We ran a mean-field microkinetic model on optB88-vdW//rev-vdW-DF2 (worse than guessing on published processes) on AB-type thermal TiSi2 ALD with TiBr4 (A) and SiH2Cl2 (B) on Si-terminated C49-TiSi2(021) (lattice constants a < c < b) (doses: 10 Pa for 2 s then 100 Pa for 10 s, with 5 s purges) (remark: this model missed its lab check; no growth of TiSi2; that may be false, as this functional puts deposition too far uphill) and found that its net GPC (Si, 300 °C) is 0.00 atoms/nm², its net GPC (Ti, 300 °C) is 0.00 atoms/nm², its net GPC (Si, 400 °C) is -0.29 atoms/nm² and its net GPC (Ti, 400 °C) is -0.14 atoms/nm².
When thermal ABC-type ALD of TaSi2 (A = TaBr5, B = Si2Cl6, C = H2) on Si-terminated TaSi2(10-12) (doses: 10 Pa for 2 s then 100 Pa for 10 s then 100 Pa for 10 s, with 5 s purges) is calculated with a mean-field microkinetic model on RPBE//rev-vdW-DF2 (worse than guessing on published processes) (remark: this model missed its lab check; some by-products' volatility is assumed; no growth of TaSi2; that may be false, as this functional puts deposition too far uphill; not yet steady), the net GPC (Si, 300 °C) is 0.0087 atoms/nm², the net GPC (Ta, 300 °C) is 0.029 atoms/nm², the net GPC (Si, 400 °C) is 0.00 atoms/nm² and the net GPC (Ta, 400 °C) is 0.00 atoms/nm².
When thermally activated (plasma-free) ALD of WSi2 on tetragonal WSi2(112) with Si termination, half-cycles in the order W(CO)6, SiH3N(CH3)2 (doses: 10 Pa for 2 s then 100 Pa for 10 s, with 5 s purges) is calculated with a mean-field microkinetic model on rev-vdW-DF2 (worse than guessing on published processes) (remark: this model missed its lab check; growth from the precursor alone may be false; the model has no sink for the precursor's carbon, so any that stays limits growth; saturation is unsure, as dense layers rebuild the surface; no growth of WSi2, with solid SiC favoured; that may be false, as this functional puts deposition too far uphill; not yet steady), the net GPC (Si, 200 °C) is 0.022 atoms/nm² and the net GPC (W, 200 °C) is 0.011 atoms/nm².